First-principles data

Compound	Symmetry	System	Functional	Result
Mo20O49	#1	-	r2SCAN+U	calculated density 3.66 g/cm³; E_compound − E_competing phases 13 meV/atom
Ir4Si3	R-3m	-	r2SCAN	V/N 14.2 Å3/atom
Re4Ir5B	#187	-	r2SCAN	net magnetic moment μ 0.00 μ_B/atom
Ti4CrMnInAl	#160	(11-26) facet	r2SCAN	γ_surf 2.03 J/m^2
Ti3Nb2Fe3Ru2Sb5	#44	(130) facet	PBEsol	γ_surf 1.91 J/m^2
FeScRuO5	#14	-	r2SCAN+U	maximum local magnetic moment 3.88 μ_B; net magnetization 0.00 T; energy by which FM order is favored over the best competing order -101 meV per magnetic atom
ZrSnSiO6	#14	-	r2SCAN+rVV10	net magnetic moment μ 0.00 μ_B/atom
NiV2Cl6	C2/m	(001) surface	r2SCAN+U	γ_surf 0.02 J/m^2